| crystal | space group | method | remark | formation energy [eV/atom] |
|---|---|---|---|---|
| As1 Ga2 In3 Sb4 | R3m | PBE+D4 | doubtful: it includes the strain energy of another functional's geometry | -0.07 |